[detailed balance with unit sticking on r2SCAN+rVV10//rev-vdW-DF2] Al(N(CH3)2)2(Me-amd) adsorbed on Al-terminated Ni2Al3(10-11), Me-amd: N,N'-dimethylacetamidinate (remark: the same calculation in rev-vdW-DF2 missed its lab check on binding energies): base-10 logarithm of the desorption rate constant in s⁻¹ at 200 °C = -12.8, base-10 logarithm of the desorption rate constant in s⁻¹ at 300 °C = -6.5, base-10 logarithm of the desorption rate constant in s⁻¹ at 400 °C = -2.2
[detailed balance with unit sticking on r2SCAN+rVV10//rev-vdW-DF2] Al(MeCp)Cl2 adsorbed on Al-terminated D023-ZrAl3(110) (remark: the same calculation in rev-vdW-DF2 missed its lab check on binding energies): base-10 logarithm of the desorption rate constant in s⁻¹ at 200 °C = -6.8, base-10 logarithm of the desorption rate constant in s⁻¹ at 300 °C = -2.5, base-10 logarithm of the desorption rate constant in s⁻¹ at 400 °C = 0.4
[detailed balance with unit sticking on rev-vdW-DF2] SiF3N(CH3)2 adsorbed on Ni/Si-terminated NiSi(010) (axes b < a < c) (remark: this method missed its lab check on binding energies): base-10 logarithm of the desorption rate constant in s⁻¹ at 200 °C = 12.4, base-10 logarithm of the desorption rate constant in s⁻¹ at 300 °C = 13.3, base-10 logarithm of the desorption rate constant in s⁻¹ at 400 °C = 13.9
[detailed balance with unit sticking on optB88-vdW//rev-vdW-DF2] AlH2(iPr-amd) adsorbed on Al/Cu-terminated θ-CuAl2(101), iPr-amd: N,N'-diisopropylacetamidinate (remark: the same calculation in rev-vdW-DF2 missed its lab check on binding energies): base-10 logarithm of the desorption rate constant in s⁻¹ at 200 °C = 4.8, base-10 logarithm of the desorption rate constant in s⁻¹ at 300 °C = 7.2, base-10 logarithm of the desorption rate constant in s⁻¹ at 400 °C = 9.0
[detailed balance with unit sticking on r2SCAN+rVV10//rev-vdW-DF2] HCN on Ir(100) (remark: the same calculation in rev-vdW-DF2 missed its lab check on binding energies): base-10 logarithm of the desorption rate constant in s⁻¹ at 200 °C = -9.1, base-10 logarithm of the desorption rate constant in s⁻¹ at 300 °C = -4.5, base-10 logarithm of the desorption rate constant in s⁻¹ at 400 °C = -1.3
[detailed balance with unit sticking on optB88-vdW//rev-vdW-DF2] SiBrI3* on tetragonal MoSi2(110) (Mo/Si termination) (remark: the same calculation in rev-vdW-DF2 missed its lab check on binding energies): base-10 logarithm of the desorption rate constant in s⁻¹ at 200 °C = -15.8, base-10 logarithm of the desorption rate constant in s⁻¹ at 300 °C = -10.0, base-10 logarithm of the desorption rate constant in s⁻¹ at 400 °C = -6.0
[detailed balance with unit sticking on rev-vdW-DF2] CH3NC(CH3)NCH2 adsorbed on Al/Ru-terminated RuAl(110) (remark: this method missed its lab check on binding energies): base-10 logarithm of the desorption rate constant in s⁻¹ at 200 °C = -14.0, base-10 logarithm of the desorption rate constant in s⁻¹ at 300 °C = -8.2, base-10 logarithm of the desorption rate constant in s⁻¹ at 400 °C = -4.2
[detailed balance with unit sticking on rev-vdW-DF2] cyclic adsorbate cyclo[CH2CH2CH2CH2CH2] on a Rh(100) slab (remark: this method missed its lab check on binding energies): base-10 logarithm of the desorption rate constant in s⁻¹ at 200 °C = 9.0, base-10 logarithm of the desorption rate constant in s⁻¹ at 300 °C = 10.2, base-10 logarithm of the desorption rate constant in s⁻¹ at 400 °C = 11.1